Calculated properties

Crystal	Symmetry	Case	Functional	Result
Sn2GeSTe2	P3m1	at 2 GPa	DFT-r2SCAN	lowest optical phonon frequency at Γ (imaginary shown as negative) 53.30 cm-1; average lattice thermal conductivity at 300 K 1.017 W/m·K; κ_L,c(300 K) 0.855 W/m·K; mean phonon thermal conductivity κ_ph at 300 K, excluding phonon-isotope scattering 1.020 W/m·K
TiTaWAl	#99	-	BEEF-vdW	lowest optical phonon frequency at Γ (imaginary shown as negative) 128.7 cm-1
Pd₂In₃	#164	+1% [112̄0] uniaxial strain	DFT-PBEsol	lowest optical phonon frequency at Γ (imaginary shown as negative) 90.13 cm-1
RbMgAuS₂	#67	-	DFT-PBEsol	lowest optical phonon frequency at Γ (imaginary shown as negative) 16.55 cm-1; average high-frequency dielectric constant 4.917; n_∞ (orientational average) 2.217